According to PBEsol on HSE06 geometries, a Si vacancy (charge 0; 7.6 Å into the Si from the interface; nearest its centre are Si at 2.0 Å, Si at 2.1 Å and Si at 2.1 Å) in a stack of SiO2/Si(001) under 1.5% biaxial tension (remark: atoms' shifts narrowly missed their lab check; one small model of the interface) has an initial-state Si 2p binding-energy shift caused by the defect (mean over 2 atoms 3.6 Å from the defect's centre) of 0.20 eV, an initial-state Si 2p binding-energy shift caused by the defect (mean over 4 atoms 3.8 Å from the defect's centre) of -0.10 eV, an initial-state Si 2p binding-energy shift caused by the defect (mean over 2 atoms 3.9 Å from the defect's centre, the lower in value of 2 sorts there) of -0.16 eV, an initial-state Si 2p binding-energy shift caused by the defect (one atom 3.9 Å from the defect's centre, the higher in value of 2 sorts there) of -0.04 eV, an initial-state Si 2p binding-energy shift caused by the defect (one atom 4.0 Å from the defect's centre) of -0.07 eV and an initial-state Si 2p binding-energy shift caused by the defect (one atom 4.3 Å from the defect's centre) of -0.04 eV.